{"compound": "gaseous ReO2F⁺", "system": "doublet, cation of: fluorodioxorhenium", "method": "ωB97X-D3(BJ)", "Re–O interatomic distance (central atom to ligand) [Å]": 1.650, "Re–F distance [Å]": 1.801, "F-Re-O bond angle [deg]": 118, "∠O–Re–O [deg]": 109}
{"compound": "gaseous ReO", "system": "name: rhenium monoxide", "method": "ωB97X-D3(BJ)", "remark": "a ground state's spin is unsure; lacks the spin-orbit correction", "Re–O distance [Å]": 1.674}
{"compound": "gaseous ReOF4", "system": "name: tetrafluorooxorhenium", "method": "ωB97X-D3(BJ)", "Re–O distance [Å]": 1.641, "Re–F interatomic distance (central atom to ligand) [Å]": 1.854, "minimum F-Re-F angle [deg]": 85, "largest fluorine–rhenium–fluorine bond angle [deg]": 144, "F-Re-O bond angle [deg]": 108}
{"compound": "gaseous ReOF5⁺", "system": "doublet, cation of: pentafluorooxorhenium", "method": "ωB97X-D3(BJ)", "Re–O distance [Å]": 1.628, "shortest central atom–ligand distance d(Re–F) [Å]": 1.796, "longest center-to-ligand Re–F distance [Å]": 2.582, "minimum F-Re-F angle [deg]": 76, "largest fluorine–rhenium–fluorine bond angle [deg]": 155, "F-Re-O bond angle (min.) [deg]": 102}
{"compound": "gaseous ReOCl", "system": "name: chlorooxorhenium", "method": "ωB97X-D3(BJ)", "Re–O distance [Å]": 1.657, "Re–Cl distance [Å]": 2.219, "Cl-Re-O bond angle [deg]": 134}